DFT results

[r²SCAN+D3(BJ)] orthorhombic NbK₃Se₂Te₂ (Fmm2): enthalpy of formation = -1.14 eV/atom
[hybrid DFT (HSE06)] tetragonal In₄Hf₃ (P4/mbm), (110) slab, 14.3 Å thick film (remark: doubtful: it includes the strain energy of another functional's geometry): E_surf = 1.11 J/m^2